Computed values

Within r2SCAN+rVV10, ordered SnW0.5Mo0.5S4 (space group P-6m2, no. 187) is found to have a theoretical energy gap between occupied and unoccupied states of 0.146 eV. Hg substituting for Al in AgZn2AlS4 (space group I-42m) (1 in 4) was studied in r2SCAN meta-GGA (remark: doubtful), where its total spin magnetic moment of the cell equals 0.333 μB and its max. atomic spin moment ms equals 0.047 μB. Within DFT (PBEsol), Pt on the Rh site (Pt_Rh) in Y3RhSi3 (yttrium rhodium silicide) (space group P-1, no. 2) (1-in-4 replacement) is found to have an electronic density of states near the Fermi level (within about 0.4 eV) of 0.593 states/eV per atom. The (311) surface of MoO2 (space group Fm-3m) (8.9 Å film) was studied in HSE06 hybrid DFT, where its max. atomic spin moment ms equals 1.442 μB. Within HSEsol, the (100) surface of Ra2TeF2 (space group I4/mmm) (8.9 Å film) is found to have a theoretical VBM–CBM gap of 1.20 eV. Within r2SCAN meta-GGA, a neutral vacant N site (Va_N) (site 1 of 3) in Al2 As5 Ga6 N3 (space group P1, no. 1) (32-atom cell, μi = μi(pure element)) is found to have an E_form of 1.78 eV. Within DFT (PBEsol), K2MnF5 (potassium manganese fluoride) (space group P4/mmm, no. 123) (remark: not the ground state; doubtful: two programs disagree under PBEsol) is found to have a c33 of 86.70 GPa and a Poisson's ratio (Hill) of 0.330. Within DFT (PBEsol), neutral C at an interstitial site (C_i) in MgIn5Se8 (magnesium indium selenide) (space group I-4m2, no. 119) (28-atom cell, μi = μi(pure element)) is found to have an E_form of 3.72 eV. Within DFT (PBEsol), Fe on the Mn site (Fe_Mn) in Cu2MnZrS4 (copper manganese zirconium sulfide) (space group Fmm2, no. 42) (1-in-4 replacement) is found to have a total spin magnetic moment of the cell of 1 μB and a max. atomic spin moment ms of 3.885 μB. MgCd2Zn4Te7 (magnesium cadmium zinc telluride) (space group R3m, no. 160) was studied in HSE06 hybrid DFT, where its theoretical largest energy gap near the Fermi level equals 1.747 eV and its theoretical energy gap between occupied and unoccupied states equals 1.747 eV. The (100) facet of YMoN3 (yttrium molybdenum nitride) (space group Ama2, no. 40) (t_film = 7.4 Å) was studied in r2SCAN+SOC, where its electron affinity χ equals 2.52 eV. Within DFT-LDA, Hf2 Pt1 Se3 Te3 (space group Cm, no. 8) (remark: doubtful: it includes the strain energy of another functional's geometry) is found to have a formation energy from the elements of -0.79 eV atom⁻¹.